DFT (PBE) run on CuAu-I-type MnPd finished: average DOS within approximately ±0.4 eV of the Fermi level = 0.466 states/eV per atom, largest local spin magnetic moment μ_spin = 3.828 Bohr magnetons; vs measured: MnPd (CuAuI type, P4/mmm): ordered moment 4.4 μB (for Mn, 298 K, neutron diffraction)
r2SCAN meta-GGA run on CoNiSi4 (#70), neutral nickel monovacancy, simulation box of 24 atoms finished: average DOS within approximately ±0.4 eV of the Fermi level = 0.218 states/eV per atom
vdW-DF-cx run on Th8Al15Zn (R-3m) finished: average DOS within approximately ±0.4 eV of the Fermi level = 0.837 states/eV per atom
DFT (PBEsol) run on pyrite-type silicon diphosphide (#205), neutral silicon monovacancy, simulation box of 24 atoms finished: average DOS within approximately ±0.4 eV of the Fermi level = 0.306 states/eV per atom
DFT (PBEsol) run on Fe3Co3Si2 (#160), substitutional arsenic on the silicon site (next to 5 Co and 3 Fe), 25% As-doped (remark: doubtful) finished: average DOS within approximately ±0.4 eV of the Fermi level = 0.673 states/eV per atom, spin polarisation in the vicinity of the Fermi level = -29.14 %
DFT (PBEsol) run on HFeSe2 (#58), substitutional magnesium on the iron site, 25% Mg-doped, at a (001) biaxial strain of +0.8% (ordered structure's axes) (remark: doubtful: the average over energy may be far from the value at the Fermi level itself, and can even change the other way) finished: average DOS within approximately ±0.4 eV of the Fermi level = 0.542 states/eV per atom, spin polarisation in the vicinity of the Fermi level = -36.83 %
DFT (PBE) run on rock-salt SnP (Fm-3m), neutral O interstitial, 32-atom cell finished: average DOS within approximately ±0.4 eV of the Fermi level = 0.353 states/eV per atom
DFT (PBE) run on HfB2 (hafnium diboride) (#65) finished: average DOS within approximately ±0.4 eV of the Fermi level = 0.093 states/eV per atom, ħω_p (directional average) = 4.689 eV, product of resistivity and electron mean free path, averaged over directions = 21.78 10⁻¹⁶ Ω m²
DFT (PBE) run on TiWAl6 (#123) finished: average DOS within approximately ±0.4 eV of the Fermi level = 0.348 states/eV per atom
r2SCAN meta-GGA run on C14 ScRu2, substitutional titanium on the scandium site, 25% Ti-doped (remark: doubtful: the average over energy may be far from the value at the Fermi level itself, and can even change the other way) finished: average DOS within approximately ±0.4 eV of the Fermi level = 1.005 states/eV per atom
DFT (PBE) run on Ta2Nb2CuAgAl10 (#139) finished: average DOS within approximately ±0.4 eV of the Fermi level = 0.553 states/eV per atom
DFT (PBEsol) run on ordered Hf0.2Ti0.8N (#166), substitutional oxygen on the nitrogen site (site 2 of 3), 1 of 20 replaced finished: average DOS within approximately ±0.4 eV of the Fermi level = 0.389 states/eV per atom
DFT-LDA run on TiMo3N4 (P-3m1), B substituting for N (next to 3 Mo and 3 Ti), under +2% of biaxial strain in the (0001) plane, 25% B finished: average DOS within approximately ±0.4 eV of the Fermi level = 0.446 states/eV per atom
DFT (PBEsol) run on TiMoN2 (P63/mmc), neutral Mo vacancy, 32-atom cell finished: average DOS within approximately ±0.4 eV of the Fermi level = 0.586 states/eV per atom
DFT (PBE) run on Mn2CoNiAl2Si2 (#115) finished: average DOS within approximately ±0.4 eV of the Fermi level = 0.448 states/eV per atom, mixing energy relative to MnCoAlSi and MnNiAlSi in the F-43m structure = -22.62 meV atom⁻¹
rev-vdW-DF2 run on NbW2MoSe8 (#25) finished: average DOS within approximately ±0.4 eV of the Fermi level = 0.271 states/eV per atom
DFT (PBE) run on TaSe2 (tantalum diselenide), substitutional yttrium on the tantalum site in a sheet, 14.3% Y-doped finished: average DOS within approximately ±0.4 eV of the Fermi level = 0.512 states/eV per atom
r2SCAN meta-GGA run on D019 Ti3Ga (#194) finished: average DOS within approximately ±0.4 eV of the Fermi level = 0.869 states/eV per atom
DFT (PBEsol) run on PaIr3 (#123), substitutional ruthenium on the iridium site (site 2 of 2), doped at 1 in 24, biaxially strained by +2.4% in the (001) plane finished: average DOS within approximately ±0.4 eV of the Fermi level = 0.578 states/eV per atom
DFT (PBE) run on ReMoSbS2 (Pm) finished: average DOS within approximately ±0.4 eV of the Fermi level = 0.364 states/eV per atom, mixing energy relative to Mo2SbS2 and Re2SbS2 in the P21/m structure = -22.07 meV atom⁻¹
DFT (PBEsol) run on hcp aluminum (#194), magnesium substitutional, 1 of 48 replaced finished: average DOS within approximately ±0.4 eV of the Fermi level = 0.394 states/eV per atom
DFT (PBEsol) run on FeCoTe2, nanosheet, biaxial strain ε∥ = +0.75% (remark: doubtful) finished: average DOS within approximately ±0.4 eV of the Fermi level = 0.854 states/eV per atom
PW91 run on Ta2NbRu3 (#123) (remark: doubtful: the average over energy may be far from the value at the Fermi level itself, and can even change the other way) finished: average DOS within approximately ±0.4 eV of the Fermi level = 0.840 states/eV per atom
DFT (PBEsol) run on Sn5Ge3Si2 (R3m) finished: average DOS within approximately ±0.4 eV of the Fermi level = 0.136 states/eV per atom
BLYP run on ordered Ta0.5Nb0.5O2 (#47) finished: average DOS within approximately ±0.4 eV of the Fermi level = 0.426 states/eV per atom
r2SCAN meta-GGA run on Ag3Cu3Sn2 (#6), substitutional nickel on the silver site (site 2 of 3), 16.7% Ni-doped finished: average DOS within approximately ±0.4 eV of the Fermi level = 0.276 states/eV per atom
DFT (PBEsol) run on Al4C (#166) finished: average DOS within approximately ±0.4 eV of the Fermi level = 0.214 states/eV per atom
r2SCAN meta-GGA run on Ba2Pd7Hg3O14 (#12) finished: average DOS within approximately ±0.4 eV of the Fermi level = 0.146 states/eV per atom
DFT (PBE) run on IrCuAl2 (Cmme), under +1.2% of biaxial strain in the (010) plane (on the ordered crystal's own axes) finished: average DOS within approximately ±0.4 eV of the Fermi level = 0.082 states/eV per atom
r2SCAN meta-GGA run on ZrAl3 (zirconium trialuminide) (#12), substitutional zinc on the aluminum site (site 3 of 3), 1 of 24 replaced finished: average DOS within approximately ±0.4 eV of the Fermi level = 0.244 states/eV per atom
DFT (PBEsol) run on NbMoC2 (#25) finished: average DOS within approximately ±0.4 eV of the Fermi level = 0.584 states/eV per atom
DFT (PBE) run on face-centered cubic magnesium metal, neutral magnesium interstitial, simulation box of 27 atoms finished: average DOS within approximately ±0.4 eV of the Fermi level = 0.413 states/eV per atom